* Ru2Fe4CoNi5 [I4mm]: PET-OMat-S (machine-learned potential) (remark: doubtful: the cell and its end members may not have kept one structure) energy of mixing from RuFe2Ni3 and RuFe2Co3 in the P4/mmm structure -1.910 meV/atom